First-principles data

We ran r2SCAN on the Zn_Ga–Va_O pair in indium gallium zinc oxide InGaZnO4 (space group P2/m) (with its cations ordered, in its lowest form at each charge) (remark: not checked against measurements) and found that its lowest eigenvalue of the elastic dipole tensor in charge state -1, with the Fermi level at the VBM (positive for lattice expansion) is -6.8 eV, its intermediate principal value of the force dipole tensor (elastic dipole, positive for dilation of the crystal) in the -1 charge state, EF at the valence band top is -5.2 eV and its largest elastic dipole eigenvalue at charge -1, Fermi energy at the valence-band maximum (positive if the lattice expands) is -3.2 eV.
When gaseous RuCpMe(CO)2⁺ (doublet, cation of: dicarbonyl(cyclopentadienyl)(methyl)ruthenium) is calculated with ωB97X-D3(BJ), the Hirshfeld spin population on CH₃ is 0.04 and the Hirshfeld spin density on each carbonyl ligand is 0.08.
When Li_In in bixbyite In2O3 (space group Ia-3) (on the In site with 6 O neighbours at a mean 2.19 Å, net spin 1 μB at charge +1 and 0 μB at charge 0) is calculated with r2SCAN (remark: the same atoms are lower as another defect; the host also self-traps holes; from an extrapolated curve; such barriers missed their lab check, and real ones can be far lower), the classical activation energy for hole capture at charge 0, from the CC diagram is 0.03 eV and the hole capture barrier from Marcus theory (initial charge state 0) is 0.06 eV.
When Cl_C in 4H-SiC (space group P63mc) (in its lowest form at each charge) is calculated with HSE06 (remark: its two charges lie on unlike sites or axes; not checked against measurements), the (+3/+2) triple donor level above the valence band is 1.78 eV, the pressure coefficient of ε(+3/+2) − EV is 7 meV/GPa and the pressure coefficient of the (+3/+2) transition level relative to the conduction band, as depth below the CBM is -4 meV/GPa.
We ran scalar-relativistic CCSD(T) on an isolated pair of neutral Ir and Pb atoms (lowest electronic state found, relative to the separate atoms) (remark: not checked against measurements; lacks spin-orbit coupling, which matters here) and found that its interatomic potential at 1.2 Å is 156.7 eV, its interatomic potential at 1.3 Å is 101.7 eV, its interatomic potential at 1.4 Å is 65.79 eV, its interatomic potential at 1.5 Å is 41.50 eV, its interatomic potential at 1.6 Å is 25.55 eV and its interatomic potential at 1.8 Å is 8.199 eV.
We ran r2SCAN on a Zn atom (bonded to 4 O; 3.61 Å from the defect) at interstitial H (charge -1; as H on metal; nearest metals Zn at 1.7 Å, In at 2.0 Å, Ga at 2.9 Å, Zn at 2.9 Å and Zn at 3.2 Å) in amorphous mixed oxide of indium, gallium and zinc in the atomic proportions 3:1:2 (remark: not checked against measurements; a learned potential made the glass; usually not the lowest form at this charge; without the cell's charged background, about 0.2 eV higher per unit of positive charge; with the core hole its sign may differ) and found that its Zn 1s BE shift (initial state only) vs. mean Zn BE of the defect-free film is 0.30 eV and its ΔEB(Zn 1s, initial state) with respect to the same site in the defect-free cell is 0.04 eV.
When the reactant complex of the gas-phase reaction Hf(CH3O)(MeCp)2(CH3) + HOSiH2OSiH2OH → Hf(OSiH2OSiH2OH)(MeCp)2(CH3) + CH3OH (singlet; second reactant: a molecular model of a pair of neighbouring silanols; surface modeled: silica) is calculated with PBE0-D3(BJ)//ωB97X-D3(BJ) (remark: not checked against measurements), the enthalpy relative to the separated reactants at 298 K is -59.4 kJ/mol.
We ran r2SCAN+rVV10 on NbCl5 adsorbate on the clean (111) surface of rhodium (coverage 1.01 per nm², intact) (remark: this method missed its lab check; at best metastable, as a reacted form is lower in r2SCAN+rVV10) and found that its energy of adsorption, negative when adsorption is favorable is -4.02 eV.
When gaseous Ru(OH)4 (name: tetrahydroxoruthenium) is calculated with ωB97M-V//ωB97X-D3(BJ) (remark: not checked against measurements), the ionisation energy (vertical) is 9.34 eV, the adiabatic IE is 8.83 eV, the vertical electron affinity (VEA) is 0.47 eV, the adiabatic electron affinity (EA_a) is 2.57 eV and the anion VDE is 3.27 eV.
We ran r2SCAN + defect scattering theory on O_i in zirconium silicide ZrSi2 (space group Cmcm) (remark: not checked against measurements) and found that its orientationally averaged specific residual resistivity (dilute limit) is 30.3 μΩ cm per at.%, its specific residual resistivity along the a axis (dilute limit) is 22.5 μΩ cm per at.%, its Δρ0,b/c in the dilute limit is 53.8 μΩ cm per at.% and its c-axis residual resistivity per atomic percent in the dilute limit is 14.5 μΩ cm per at.%.
We ran transition-state theory on HSE06-D3(BJ)//r2SCAN+rVV10 on bis(cyclopentadienyl)cobalt adsorbed on a full inhibitor layer of acetic acid (bound by AcOH + OH* → C2H3O2* + H2O; 0.7 per nm²) on methylated a-SiO2 representing SiOCH, with surface densities of 2.8 nm⁻² for Si-CH3 and 1.4 nm⁻² for OH (1.45 nm² cell, gas at 10 Pa) (remark: not checked against measurements; one patch of a glass that a learned potential made; the slab may have a lower form; with estimated vibrations) and found that its log10 θeq of the intact molecule at 250 °C, neglecting reactions is -7.0.
When N_O in anatase TiO2 (space group I41/amd) (charge 0, spin 1/2, about C2v symmetry, nucleus: Ti with 5 O at 1.92 to 2.00 Å and 1 N at 1.98 Å, 1.98 Å from the atom with the most spin, mean of 2 alike) is calculated with HSE06 (remark: this charge is never the stable one), the p-projected spin magnetization within the atom's PAW sphere is -0.002 electrons and the Nd↑ − Nd↓ in the atom's PAW sphere is -0.021 electrons.
We ran RPBE//rev-vdW-DF2 on the reaction Mo(NH3)F3* → Mo(NH2)(HF)F2* on Mo/N-terminated β-Mo2N(001) (remark: this method puts whole depositions too far uphill) and found that its reaction energy for separately adsorbed reactants and products is 0.97 eV.
When the reaction RuO4 → RuO3* + O* at a full inhibitor layer of ethanethiol (bound by EtSH → C2H5S* + ½ H2; 6.3 per nm²), less one molecule per cell, on clean (0001) surface of ruthenium (1.57 nm² cell, gas at 10 Pa) is calculated with transition-state theory on r2SCAN+rVV10 (remark: not checked against measurements; an unconfirmed saddle; the inhibitors move aside, over an unknown barrier; with estimated vibrations), the log10(net TOF / s⁻¹) at 150 °C, without competing reactions is 4.3, the log10(net TOF / s⁻¹) at 250 °C, without competing reactions is 4.3 and the log10(net TOF / s⁻¹) at 350 °C, without competing reactions is 4.2.
When an EtCp adlayer on Ni/Si-terminated NiSi(111) (1.54 nm² cell) is calculated with rev-vdW-DF2, the WF at 0.6 per nm² is 4.30 eV, the average Bader charge per adsorbate at a coverage of 0.6 nm⁻² is -1.70 e, the WF at 1.3 per nm² is 3.91 eV, the average Bader charge per adsorbate at a coverage of 1.3 nm⁻² is -1.73 e, the WF at 1.9 per nm² is 3.83 eV and the average Bader charge per adsorbate at a coverage of 1.9 nm⁻² is -1.74 e.
We ran optB88-vdW on rev-vdW-DF2 geometries on an ordered monolayer of the carboxylic acid C12H24O2 (R-COOH → RCOO* + ½ H2, R = undecyl) on pristine (110) facet of Mo (4.77 molecules per nm², 1 per cell) (remark: not checked against measurements; noisy by about 0.05 eV) and found that its bare-substrate work function is 4.85 eV.
When the reaction Hf-N-H* + SiH2I2 → Hf-N-SiH2I* + HI (next cycle's ligand exchange; following N-H* + HfCl4 → N-HfCl3* + HCl and then N-HfCl3* + NH3 → N-HfCl2(NH2)* + HCl and then N-HfCl2(NH2)* + NH3 → N-HfCl(NH2)2* + HCl and then N-HfCl(NH2)2* + NH3 → N-Hf(NH2)3* + HCl; the grafted Hf is bonded to one N and two NH2 of the surface) on β-Si3N4(0001) with mixed NH2 (6.0 per nm²) and NH (6.0 per nm²) termination (1.50 nm² cell) is calculated with r2SCAN+rVV10, the zero-point correction to Ea from the adsorbed state is -0.02 eV, the zero-point correction to ETS, with the separated reactants as the zero of energy is 0.02 eV, the change in zero-point energy on adsorption, before reaction is 0.03 eV and the zero-point correction to ΔE_rxn, from the separated reactants to the separated products is -0.12 eV.
We ran transition-state theory on r2SCAN+rVV10 on the reaction Si-O + NH3 → Si-NH2 + H-O of one molecule with one Si-O bond in organosilicate glass (SiCOH) with one methyl group to each Si (modelled as Si22C22O33H66) (at one 1.62 Å bond picked as typical, with the attacked Si bonded to 3 O and 1 C, and the leaving O to 2 Si at an angle of 150° to the bond) (remark: not checked against measurements; the glass is a bond-switching model; no tunnelling or back reaction) and found that its lg A at 900 °C (prefactor A in s⁻¹, incl. ZPVE contribution) is 11.5.
We ran PBEsol + non-self-consistent spin-orbit coupling on rescaled r2SCAN geometries on a freestanding nanowire (growth direction [110], diameter 1.21 nm) of intermetallic IrAl (space group Pm-3m) (36 atoms per repeat, as Al18Ir18, 300 K, current along the wire) (remark: not checked against measurements; functionals differ widely on its moments) and found that its ballistic conductance Gb with EF shifted by -0.2 eV is 7.92 G₀, its ballistic conductance Gb with EF shifted by -0.1 eV is 7.48 G₀, its ballistic conductance Gb with EF shifted by +0.1 eV is 6.49 G₀ and its ballistic conductance Gb with EF shifted by +0.2 eV is 5.97 G₀.
We ran r2SCAN on layered hexagonal (held flat) GaN with Sc on 25% of the cation sites (clamped to the wurtzite phase's (0001) plane at -1% biaxial strain, one quasi-random Ga36Sc12N48 cell) (remark: not checked against measurements) and found that its lattice parameter a is 3.240 Å and its unit-cell edge c is 5.060 Å.
When Va_O in ferroelectric orthorhombic HfO2 (charge -1, spin 1/2, on the O site with 4 Hf at a mean 2.18 Å, about C1 symmetry, nucleus: O with 3 Hf at 2.04 to 2.13 Å, 4.41 Å from the atom with the most spin) is calculated with HSE06 (remark: the electron may be partly the host's own), the isotropic hyperfine parameter a for ¹⁷O is -6.52 MHz, the ¹⁷O anisotropic hfi parameter (A∥ − a)/2 is -1.82 MHz, the ¹⁷O quadrupolar coupling constant CQ is 1.55 MHz, the asymmetry of the EFG tensor is 0.70, the local spin population from Voronoi analysis is 0.028 electrons and the integrated s spin density inside the atomic PAW sphere is 0.001 electrons.
When regular In-O bond near the a-Al2O3/a-InGaZnO4 interface (3.3 Å into the amorphous InGaZnO4 from interface 2, total charge 0, reaction: In-O + NH3 → In-NH2 + H-O) is calculated with r2SCAN (remark: one path at one site in one model; not checked against measurements), the forward activation energy is 0.98 eV, the reverse reaction barrier is 0.49 eV and the EFS − EIS is 0.49 eV.
We ran CCSD(T)//ωB97X-D3(BJ) on the gas-phase dissociative electron attachment e⁻ + NbH3 → NbH2⁻ + H (remark: not checked against measurements; a structure keeps a stray imaginary mode) and found that its thermodynamic threshold energy at 0 K is 1.74 eV.
When gaseous Nb(NEt2)2⁻ (triplet, anion of: bis(diethylamido)niobium) is calculated with ωB97X-D3(BJ), the stockholder (Hirshfeld) charge on Nb is -0.06 e, the Hirshfeld charge on each diethylamido ligand is -0.47 e, the Hirshfeld spin population on the Nb atom is 1.91 and the Hirshfeld spin population on each diethylamido ligand is 0.04.